scalar-relativistic PBE0 predicts that an isolated pair of neutral Br and Pd atoms (lowest electronic state found, relative to the separate atoms) (remark: not checked against measurements) has an interatomic potential energy U(r) at r = 0.7 Å of 772.2 eV, an interatomic potential energy U(r) at r = 0.8 Å of 476.6 eV, an interatomic potential energy U(r) at r = 0.9 Å of 294.1 eV, an interatomic potential energy U(r) at r = 1 Å of 180.0 eV, an interatomic potential energy U(r) at r = 1.1 Å of 110.9 eV and an interatomic potential energy U(r) at r = 1.2 Å of 68.96 eV.
scalar-relativistic Hartree-Fock predicts that an isolated pair of neutral Rh and Tl atoms (lowest electronic state found, relative to the separate atoms) (remark: not checked against measurements) has an interatomic potential energy U(r) at r = 0.4 Å of 8167.5 eV, an interatomic potential energy U(r) at r = 0.45 Å of 5696.3 eV, an interatomic potential energy U(r) at r = 0.5 Å of 4094.2 eV, an interatomic potential energy U(r) at r = 0.6 Å of 2270.0 eV, an interatomic potential energy U(r) at r = 0.7 Å of 1313.1 eV and an interatomic potential energy U(r) at r = 0.8 Å of 774.4 eV.
scalar-relativistic CCSD(T) gives a pair of neutral Na and Pd atoms in vacuum (state: lowest found, energy reference: free atoms) (remark: not checked against measurements) an interatomic potential energy U(r) at r = 2 Å of 0.095 eV and an interatomic potential energy U(r) at r = 2.2 Å of -0.674 eV.
scalar-relativistic CCSD(T) gives a pair of neutral Al and Cl atoms in vacuum (state: lowest found, energy reference: free atoms) (remark: not checked against measurements) an interatomic potential energy U(r) at r = 1.5 Å of 2.683 eV, an interatomic potential energy U(r) at r = 1.6 Å of -0.585 eV and an interatomic potential energy U(r) at r = 1.8 Å of -3.911 eV.